Computed values

| Formula | Symmetry | Case | Functional | Remark | Defect–dislocation interaction energy at defect charge q = 0, with attraction counted as positive [eV] |
|---|---|---|---|---|---|
| silicon carbide | No. 186 | Mo_Si at a 90° Si-core Shockley partial on the (0001) basal plane, 4H polytype, Burgers vector 1/3⟨1-100⟩, line along ⟨11-20⟩, glide plane (0001), core structure: glide set, with the single-period reconstruction, one defect per 12.3 Å of line | dielectric-dependent r2SCAN hybrid on r2SCAN geometries | the same calculation in r2SCAN missed its lab check in Si | 1.05 |